With HSE06 hybrid DFT, we obtain for the (001) surface of AlVO4 (C2/m) (6.0 Å film) an electron affinity of 4.22 eV. With DFT (PBEsol), we obtain for the (001) surface of ScSe2 (C2/m) (15.7 Å film) an electron affinity of 4.41 eV.